At the r²SCAN level, Ag2 As1 S3 Se1 Zn1 in Cm (ordered Cm structure with 50% unlike-atom pairs) shows an energy per atom referenced to the P1 atomic arrangement of -25.22 meV/atom.